HfFe₄Si₃ (space group #123)
functional: r2SCAN meta-GGA
remark: doubtful: the average over energy may be far from the value at the Fermi level itself, and can even change the other way
N(E) within ~0.2 eV of EF: 0.283 states/eV per atom

Cs2CuInCl6 (space group Fm-3m)
functional: WC
N(E) within ~0.2 eV of EF: 0.204 states/eV per atom

Pt₃Ru (space group #65)
functional: r2SCAN meta-GGA
N(E) within ~0.2 eV of EF: 1.479 states/eV per atom
mean Fermi speed: 3.202 10⁵ m/s
direction-averaged Drude plasma frequency: 6.563 eV
mean ρ0 × λ over crystal directions: 5.093 10⁻¹⁶ Ω m²

NaMoCl6 (space group R-3), +2% uniaxial strain along [0001]
functional: r2SCAN meta-GGA
N(E) within ~0.2 eV of EF: 0.596 states/eV per atom
spin polarisation near the Fermi level: 100 %
maximum local spin moment: 0.838 μ_B
E_strain: 0.593 meV per atom
uniaxial tensile stress (negative in compression): 0.382 GPa